Calculated properties

Compound  Symmetry  Case  Theory  Result  observed
ThSi  Cmcm, orthorhombic  -  DFT-PBE  formation energy -0.68 eV per atom  ThSi (Pnma): formation enthalpy = -30.6 kcal/mol (298 K)
Cu2ZrSi  Fm-3m, cubic  -  DFT-PBE  density 6.96 g/cm³; energy above competing phases 353 meV/atom; cohesive energy 4.61 eV/atom; states at Fermi level 0.42 per eV per atom  -
K3La2InO6  C2/m  -  DFT (r2SCAN)  magnetic moment 0.00 μB per atom  -
LaCo4B4  P42/n, tetragonal  -  DFT (r2SCAN)  magnetic moment 0.33 μB per atom  -
Ni3Cu4Al8  Pm-3m, cubic  -  DFT-PBE  formation energy -0.37 eV per atom  -
DyMgCo3Ni  R3m, rhombohedral  -  DFT (r2SCAN)  volume 14.2 Å³ per atom  -
NiAs-type NbS(10-10) surface  -  -  DFT-PBE  surface energy 0.83 J/m²  -
MgPtSi(100) surface  Pnma, orthorhombic  -  learned potential, on a structure that it relaxed and DFT didn't  adsorption energy of H by a learned potential, on a structure that it relaxed and DFT didn't 0.06 eV; adsorption energy of CH3 by a learned potential, on a structure that it relaxed and DFT didn't 0.36 eV; adsorption energy of H less that of CH3 by a learned potential, on a structure that it relaxed and DFT didn't -0.30 eV  -
surface with H–Si(NH)–O–Si–F dimers subjected to +0.5% strain  -  -  DFT-PBE  strain and crowding energy 0.81 eV per dimer; ionisation energy 5.16 eV  -
BaZnBr4  I41/a  gap: HSE06, wavelength: 589, thickness: 500  r²SCAN with independent particles and HSE06's gap, at long wavelengths  long-wave refractive index by independent particles 1.84; long-wave birefringence by independent particles 0.011  -
SrCa3O4  Cmmm  -  DFT (r2SCAN)  volume 14.6 Å³ per atom  -
Ag2WTe4  I-42m  -  r²SCAN+rVV10  volume 31.2 Å³ per atom  -
LaThGeAs  P4/mmm, tetragonal  -  DFT (r2SCAN)  density 7.45 g/cm³; energy above competing phases 20 meV/atom; cohesive energy 5.51 eV/atom; states at Fermi level 0.14 per eV per atom  -
Ba3PdO  Pnma  (120) surface  r²SCAN+rVV10  surface energy 0.55 J/m²  -
ErOsSi  P-62m, hexagonal  -  DFT (r2SCAN)  volume 17.0 Å³ per atom  -
Hf2S  P-3m1, trigonal  -  DFT (r2SCAN)  computed band gap 0.00 eV  -